Simulation summary

WC predicts that Rh2CdSn in Fm-3m (keeping the Rh2CuSn lattice) has a theoretical band gap of 0.00 eV.